Simulation summary

We ran DFT-r2SCAN on orthorhombic BeAu2GeSe4 (Ama2) (constrained to the BeAg2GeSe4 lattice) and found that its density of states within about 0.4 eV of the Fermi level is 0.370 states/eV per atom.
We ran rev-vdW-DF2 on trigonal WSn4S8Se2 (P3m1) and found that its density of states within about 0.4 eV of the Fermi level is 0.183 states/eV per atom.